Computed values

| Formula | Functional | Remark | Dens. [g/cm^3] | Young's modulus E [GPa] | Average cation coordination number | Average bond length [Å] | Formation energy [eV per atom] |
|---|---|---|---|---|---|---|---|
| amorphous silicon aluminum oxide (Al/(Si+Al) = 0.31) | r²SCAN+rVV10 | a learned potential made the glass | 2.371 | 73.488 | 4.048 | 1.663 | -2.985 |